Computed values

K2TaNbO6 (P4/mmm) / DFT-r2SCAN / calculated smallest direct gap: 2.416 eV
PbLa2TiO6 (R-3) / PBE0 / calculated smallest direct gap: 4.037 eV